Simulation summary

With r²SCAN-L, we obtain for NbPtAg3Pd [P1] a density of states within about 0.4 eV of the Fermi level of 0.622 states/eV per atom.
With HSEsol, we obtain for Hf1 Mn2 Zn3 [P4/mmm] (remark: not the ground state) a net moment of 1.41 μB per atom.
Calculations on HfNbSeTe3 [Pm] with HSE06 yield a density of states within about 0.2 eV of the Fermi level of 0.422 states/eV per atom.
With r²SCAN+D3(BJ), we obtain for S5 Se1 Ti1 Zr2 [Cm] an energy of formation of -1.71 eV per atom.
Calculations on Cs1 Ga1 Se2 [Immm] (8 GPa) with PBEsol yield an onset of strong absorption (10 per μm) of 2.636 eV, a reflectance at 589 nm of 25.91 %, a refractive index at 589 nm of 3.073, an extinction coefficient at 589 nm of 0.039, a refractive index at 193 nm of 2.053 and an extinction coefficient at 193 nm of 2.258.
Calculations on C2 Hf3 Sc1 Te2 [P-6m2] with LDA (remark: doubtful: it includes the strain energy of another functional's geometry) yield an energy relative to the P3m1 order of -0.605 meV/atom.
Calculations on Hg2 Pb1 Te4 Zn1 [R3m] with PET-MAD-S 1.6 (machine-learned potential) yield an energy of formation of -0.21 eV per atom.
With PET-OMat-S (machine-learned potential), we obtain for Fe4 Mn3 Ni1 [Pmmm] an energy of formation of 0.10 eV per atom.
Calculations on Al3 B1 Co6 Y2 [P-6m2] with PBEsol+DMFT yield a calculated band gap of 0.00 eV.
With PET-OMat-S (machine-learned potential), we obtain for Bi2 O1 Sr5 Te1 [P4/mmm] (4.5 GPa) a volume of 30.7 Å³ per atom.
With WC, we obtain for Cd2 N4 Nb1 W1 [P-6m2] (2.5 GPa) a calculated band gap of 0.00 eV.
With PBEsol, we obtain for GdZnAsO [P4/nmm] a calculated band gap of 0.65 eV.